DFT results

At the PBEsol level, GaAlP2 (No. 156) (+2% uniaxial deformation along [11-20]) shows a volume of 20.5 Å³ per atom.
At the PBEsol level, Ti2VW (No. 225) shows a bulk modulus of 155 GPa.
At the PET-OMat-S (machine-learned potential) level, TiPt5P (P4/mmm) shows an energy of formation of -0.70 eV per atom.
According to PBEsol, YPdAs (P-6m2) has a volume of 19.6 Å³ per atom.
According to B1WC, Mg2ZnCdTe4 (No. 6) (under biaxial strain of +1.2% in the (001) plane) has a calculated band gap of 2.25 eV.
According to SevenNet-0 (machine-learned potential), Ba2CdO3 (No. 164) has an elastic constant C11 of 76.15 GPa, an elastic constant C12 of 93.16 GPa, an elastic constant C13 of 51.92 GPa, an elastic constant C33 of 111.0 GPa and an elastic constant C44 of 22.53 GPa.
At the BEEF-vdW level, Hg2Zn3Se4Te (No. 160) shows a volume of 28.3 Å³ per atom.
At the SevenNet-l3i5 (machine-learned potential) level, La2Rh4CuNiB2 (No. 139) shows a lowest optical phonon at the zone centre (negative if imaginary) of -69.58 cm⁻¹.
At the r2SCAN level, ZnCuSnSiAs4 (I-4) shows an energy of formation of -0.14 eV per atom.
According to TASK, KSr2SbO (No. 123) has a calculated smallest direct gap of 1.716 eV.
At the PBEsol level, NaAgPbSnCl6 (R3) shows a bulk modulus of 26 GPa.
At the PBEsol level, InGaPAs (No. 160) (under biaxial strain of -1.5% in the (0001) plane) (remark: without LO-TO splitting) shows a top optical phonon of 357 cm⁻¹.